{"compound": "Ti3GaO", "space_group": "Cmcm", "system": "Nb replacing Ti (site 2 of 2), 1 in 18", "method": "PET-MAD-S 1.6 (machine-learned potential)", "substitution energy [eV]": 0.76}
{"compound": "InGa6P7", "space_group": "R3m", "system": "Al substituting for Ga (site 1 of 6), 1 in 18", "method": "r2SCAN+rVV10", "substitution energy [eV]": -0.44}
{"compound": "Ta2RuPt", "space_group": "C2/m", "method": "DFT-PBEsol", "density of states within about 0.2 eV of the Fermi level [states/eV per atom]": 0.833}
{"compound": "L12-ordered CoPt3", "system": "Be replacing Co, 1 in 8", "method": "PBEsol+DMFT", "largest lasting moment of a d shell in the paramagnet [μB]": 1.748, "largest instantaneous moment of a d shell [μB]": 1.952}
{"compound": "ScInAl", "system": "(11-20) slab, about 14 Å thick", "method": "optB88-vdW", "work function [eV]": 4.42}
{"compound": "Mg3CdSn2O8", "space_group": "Imm2", "system": "neutral Cd-on-Mg antisite defect (6-fold site), 28-atom cell", "method": "DFT-HSE06", "mean outward shift of the defect site's first shell of neighbours [Å]": 0.140, "largest shift of a host atom [Å]": 0.169}
{"compound": "Mg2AgGaSe4", "space_group": "I-42m", "method": "DFT (LDA)", "theoretical band gap [eV]": 1.32}
{"compound": "K3Ba6Bi2SbO3", "space_group": "C2/m", "method": "DFT-HSE06", "volume [Å³ per atom]": 31.2}